DFT results

r2SCAN predicts that In₅GaAs₆ (P4̄m2) has a lattice constant a of 4.265 Å, a lattice constant c of 18.13 Å, a density of 5.503 g/cm³, a mean distance to the nearest neighbour of 2.604 Å, a shortest distance from In to its first shell of neighbours of 2.634 Å and a longest distance from In to its first shell of neighbours of 2.639 Å.

PBEsol predicts that a free-standing 2D crystal of HfTaSe₂Te₂ has a lattice constant a of 3.647 Å, a lattice constant b of 6.330 Å, a mean distance to the nearest neighbour of 2.668 Å and a height between the outermost atoms of 3.449 Å.

PBE predicts that Mo3CrB3 (Cmcm) has a lattice constant a of 3.107 Å, a lattice constant b of 8.618 Å and a lattice constant c of 11.05 Å.

r2SCAN+D3(BJ) predicts that NbW2MoS8 (P3m1) (-1.5% biaxial strain in the (0001) plane) has a lattice constant a of 3.160 Å, a lattice constant c of 24.69 Å, a density of 6.323 g/cm³, a mean distance to the nearest neighbour of 2.409 Å, a shortest distance from W to its first shell of neighbours of 2.402 Å and a longest distance from W to its first shell of neighbours of 2.403 Å.

PBE predicts that Pb₂ZrHfO₆ (Pmm2) (uniaxially strained by -0.8% along [001]) has a lattice constant a of 4.165 Å, a lattice constant b of 8.334 Å, a lattice constant c of 4.231 Å, a density of 8.822 g/cm³, a mean distance to the nearest neighbour of 2.152 Å and a shortest distance from O to its first shell of neighbours of 1.987 Å.

PBE gives Li₂MnFeO₄ (I4̄m2) (uniaxially strained by -1% along [110]) a lattice constant a of 4.056 Å, a lattice constant c of 8.661 Å, a density of 4.397 g/cm³, a mean distance to the nearest neighbour of 2.001 Å, a shortest distance from Li to its first shell of neighbours of 2.030 Å and a longest distance from Li to its first shell of neighbours of 2.240 Å.

rev-vdW-DF2 gives GeBiGaTe₄ (R3m) (under biaxial strain of +2% in the (0001) plane) a lattice constant a of 4.311 Å, a lattice constant c of 39.21 Å, a density of 6.801 g/cm³, a mean distance to the nearest neighbour of 2.961 Å, a shortest distance from Bi to its first shell of neighbours of 3.071 Å and a longest distance from Bi to its first shell of neighbours of 3.275 Å.

PBEsol predicts that NbCo₂ (Fd3̄m) (under biaxial strain of +0.5% in the (111) plane) has a lattice constant a of 6.651 Å, a density of 9.519 g/cm³, a mean distance to the nearest neighbour of 2.478 Å, a shortest distance from Co to its first shell of neighbours of 2.345 Å, a longest distance from Co to its first shell of neighbours of 2.358 Å and a strain normal to the (111) plane of -0.348 %. In the lab, unstrained NbCo2 (C15, Fd-3m) shows a = 6.773 Å (298 K).

PBEsol predicts that TiTaCo₂Si₂ (Pmn2₁) has a lattice constant a of 3.640 Å, a lattice constant b of 6.112 Å, a lattice constant c of 6.897 Å, a density of 8.720 g/cm³, a mean distance to the nearest neighbour of 2.369 Å and a shortest distance from Ti to its first shell of neighbours of 2.582 Å.

r2SCAN predicts that TaWSi₂C₄ (P3m1) (under biaxial strain of -2.4% in the (0001) plane) has a lattice constant a of 3.092 Å, a lattice constant c of 11.14 Å, a density of 8.444 g/cm³, a mean distance to the nearest neighbour of 1.930 Å, a shortest distance from Ta to its first shell of neighbours of 2.040 Å and a longest distance from Ta to its first shell of neighbours of 2.160 Å.

PBEsol gives ordered Hf₀.₄Zr₀.₆O₂ (R3̄m) (under biaxial strain of +2% in the (0001) plane) a lattice constant a of 3.641 Å, a lattice constant c of 42.70 Å, a density of 8.033 g/cm³, a mean distance to the nearest neighbour of 2.155 Å, a shortest distance from O to its first shell of neighbours of 2.136 Å and a longest distance from O to its first shell of neighbours of 2.217 Å.

PBEsol predicts that Ti₃MoAl₈ (Imm2) has a lattice constant a of 3.909 Å, a lattice constant b of 3.915 Å, a lattice constant c of 24.09 Å, a density of 4.103 g/cm³, a mean distance to the nearest neighbour of 2.687 Å and a shortest distance from Al to its first shell of neighbours of 2.650 Å.